indium substituting for hafnium near the interface of amorphous HfO$_{2}$ on amorphous In$_{3}$GaZn$_{2}$O$_{8}$, 1.2 Å into the amorphous HfO2 from interface 1, at a site bonded to 6 O by TASK (remark: one site in one model; shallow levels aren't counted) => stable charge q between the valence and conduction band edges of a-In$_{3}$GaZn$_{2}$O$_{8}$ -1 e